First-principles data

SiO2(101) (α-cristobalite, single SiOH: 4.9 nm⁻²), surface O atom (bonded to Si, and to Si of the adsorbate; level with the adsorbate-free surface's top heavy atom) beside the adsorbed product of the step O-SiMe2(NMe2)* + H → O-SiMe2(NMeCH2)* + H2 (earlier: SiMe2(NMe2)2 binds at O-H and loses NMe2 as HNMe2), 0.61 nm⁻² coverage
functional: r²SCAN on r²SCAN+rVV10 geometries
remark: the product may have lower forms
Q_Bader of O (ground state): -1.63 e
O Bader charge (core-hole state, incl. hole charge): -0.91 e